Calculated properties

rev-vdW-DF2 gives hexagonal HfBr3 (hafnium bromide) in P6_3/mcm (remark: has imaginary modes; open d shells are described poorly without a U) a ΔE(P-1 − this structure) of 0.029 eV/atom.